KVOF3 (Pnma, no. 62) by r2SCAN+U -> average vibrational frequency of the potassium atoms 125 1/cm, average vibrational frequency of the vanadium atoms 351 1/cm, average vibrational frequency of the oxygen atoms 411 1/cm, average vibrational frequency of the fluorine atoms 297 1/cm